Computed values

crystal; case; functional; remark; piezoelectric constant e31 [C/m²]; piezoelectric constant e32 [C/m²]; piezoelectric constant e15 [C/m²]; piezoelectric constant e24 [C/m²]
polar orthorhombic (Pca21) Hf0.25Zr0.75O2 with Al on 6.25% of the cation sites and compensating vacancies on 1.56% of the O sites; stress-free, one Zr23Hf7Al2O63 SQS, monodomain, 1 = long axis, 3 = polarization direction with fluorite as the nonpolar reference; r2SCAN+rVV10; not checked against measurements; -1.49; -1.81; -0.21; 1.01